DFT results

compound & space group & system & method & remark & result & expt. \\
\hline
Ge2SSe & P21/m & - & rev-vdW-DF2 & - & unit-cell edge length a 4.353 angstrom; unit-cell parameter b 3.790 angstrom; length of lattice vector c 10.76 angstrom; crystallographic density Dx 4.796 g/cm^3; average nearest-neighbour interatomic distance 2.495 angstrom; conventional-cell β 90.65 degrees & - \\
D019 MoCo3 & P6_3/mmc, no. 194 & Ru substitutional on Co, 1 out of 18 & r2SCAN+rVV10 & - & average DOS within approximately ±0.4 eV of the Fermi level 0.691 states/eV per atom; spin polarisation near the Fermi level 1.25 %; net magnetic moment of the simulation cell (spin only) 9.663 μ_B; max. atomic spin moment ms 1.000 μ_B & - \\
Th2SiGe & Pmc2_1, no. 26 & - & r2SCAN+rVV10 & - & V/N 24.9 Å³ per atom & - \\
YScN2 & P4/mmm & (110) surface, 11.7 Å film & DFT-PBE & - & conduction band minimum below the vacuum level 3.14 eV & - \\
InGa2SbAs2 & P3m1, no. 156 & neutral native Ga interstitial, 24-atom supercell, elemental reference states & PBE+D3 & - & ΔEf 1.53 eV & - \\
BaSrCl4 & P4/mmm & (101) surface, 16.3 Å film & DFT-PBEsol & - & E_surf 0.19 J/m2 & - \\
tantalum titanium silicide TaTi3Si4 & Pmmm, no. 47 & Hf substitutional on Ti (site 2 of 3), dopant: Hf, 16.7% & DFT-PBEsol & - & unit-cell edge length a 3.601 angstrom; unit-cell parameter b 4.394 angstrom; length of lattice vector c 7.519 angstrom; average distance from the dopant site to its 12 nearest neighbors 2.835 angstrom; volume change per atom 2.666 % & - \\
Al4PAs3 & Pmm2, no. 25 & Sb substitutional on As (site 2 of 2), 1 out of 12 & PBE0@PBE & - & computed max. energy gap near EF 2.494 eV; computed energy separation between the highest filled and lowest empty states 2.494 eV & - \\
hafnium titanium nitride HfTiN2 & P4/mmm, no. 123 & (110)-oriented surface, film 8.8 angstroms in thickness & DFT-PBEsol & - & E_surf 1.61 J/m2 & - \\
(100) CsCNS surface & Pnma, no. 62 & film 8.2 angstroms in thickness & HSE06@PBE & - & computed smallest direct gap 5.098 eV & - \\
cadmium metaarsenate (CdAs2O6) & P-31m, no. 162 & neutral As vacancy, 27 atoms/cell & DFT-PBEsol & - & mean outward relaxation of the nearest neighbours around the defect 0.080 angstrom; maximum host-atom displacement 0.104 angstrom & - \\
BN & - & (110) film, about 8 Å thick & LAK & - & computed smallest direct gap 3.974 eV & - \\
tantalum niobium phosphide TaNbP2 & Cm, no. 8 & - & DFT-r2SCAN & - & unit-cell edge length a 15.18 angstrom; unit-cell parameter b 3.330 angstrom; length of lattice vector c 10.00 angstrom & - \\
Pt2SSe3 & Cm, no. 8 & - & r2SCAN+D3(BJ) & - & unit-cell edge length a 12.23 angstrom; unit-cell parameter b 3.683 angstrom; length of lattice vector c 6.377 angstrom; crystallographic density Dx 8.927 g/cm^3; average nearest-neighbour interatomic distance 2.456 angstrom; conventional-cell β 121.4 degrees & - \\
Pb2Sn4Se3Te3 & P2/m & (110) surface, 3.8 Å film & DFT-PBEsol & - & ionization potential (IP) 4.45 eV & - \\
scandium aluminum nitride ScAl3N4 & Pm-3m, no. 221 & neutral Al vacancy, 32-atom supercell, elemental reference states & DFT-r2SCAN & - & ΔEf 7.39 eV & - \\
silicon(IV) oxide (SiO2) & P2_1, no. 4 & (100)-oriented surface, film 4.4 angstroms in thickness & DFT-PBEsol & - & conduction band minimum below the vacuum level 2.82 eV & SiO2 (amorphous): electron affinity 0.9 eV (298 K) \\
(001) δ′-dititanium nitride surface & - & film 11.1 angstroms in thickness & DFT-PBE & - & average nearest-neighbour interatomic distance 2.058 angstrom; extent of the slab's atomic coordinates along the surface normal 9.115 angstrom; smallest interatomic separation 2.021 angstrom & - \\
Ta2NbRu9 intermetallic & Cmmm, no. 65 & Pt substitutional on Ru (site 2 of 4), dopant: Pt, 5.56% & DFT-r2SCAN & - & unit-cell edge length a 5.487 angstrom; unit-cell parameter b 16.46 angstrom; length of lattice vector c 3.881 angstrom; average distance from the dopant site to its 12 nearest neighbors 2.764 angstrom; volume change per atom 0.327 % & - \\
zinc-blende SnGe & - & - & DFT-r2SCAN & doubtful & average DOS within approximately ±0.2 eV of the Fermi level 0.024 states/eV per atom & - \\
Ga4Al2P5As & Cm & - & GFN1-xTB (tight binding) & - & Voigt–Reuss–Hill shear modulus 36.56 GPa; VRH Young's modulus 92.56 GPa; Voigt-Reuss-Hill Poisson ratio ν_VRH 0.266; calculated Vickers hardness (empirical relation) 5.521 GPa & - \\
Sc2MnAlC & P4/mmm & - & DFT-PBEsol & - & V/N 14.9 Å³ per atom & - \\
Si3CGe2 & I-4m2, no. 119 & neutral C-on-Ge antisite defect, 30 atoms/cell & DFT-PBEsol & - & average DOS within approximately ±0.4 eV of the Fermi level 0.117 states/eV per atom & - \\
Zr2SnGeO8 & I-42m, no. 121 & - & MACE-MPA-0+D3(BJ) (machine-learned potential) & - & compression modulus 216 GPa & - \\